Computed values

interstitial O near the interface of monoclinic HfO2(001) on amorphous SiO2, 0.1 Å into the monoclinic HfO2 from interface 1, bonded to 1 O at charge +2, bonded to 2 Si at charge -2 | HSE06 (remark: one site in one model; shallow levels aren't counted; includes a wider rearrangement of the stack; the defect moves or rebonds away from this site; its depth differs with its charge) | stable charge with the Fermi level at the VBM of monoclinic HfO2 2 e | stable charge with the Fermi level at the CBM of monoclinic HfO2 -2 e